Within DFT-r2SCAN, a substitutional H on an O site in amorphous indium magnesium oxide (In/Mg = 5/1) (In–H–In bridge in charge state -1, bonds of 1.83 and 1.98 Å, min. H···O separation 2.82 Å) (remark: a learned potential made the glass; this method's wavenumbers just missed their lab check) is found to have an ω<sub>max</sub> of H (harmonic) of 1515 cm^-1 and a H Bader charge of -0.45 e.

Within DFT-r2SCAN, interstitial H in amorphous In-W-O with an In/W atomic ratio of 5/1 (charge state -1, H bonded to W (1.86 Å) and In (2.30 Å), closest O 2.37 Å away from H) (remark: a learned potential made the glass; this method's wavenumbers just missed their lab check) is found to have an ω<sub>max</sub> of H (harmonic) of 1549 cm^-1 and a H Bader charge of -0.52 e.